## SnBiO2Br in I4mm
rev-vdW-DF2 results
bulk modulus: 42 GPa